DFT results

Calculations on RhH(PF3)4 on Rh(111) with 5.7 preadsorbed NH per nm² (slab area 1.57 × 10⁻¹⁴ cm² per cell) with rev-vdW-DF2 (remark: an adsorbed state may be short-lived) yield a Rh-H bond length within the adsorbate of 1.85 Å.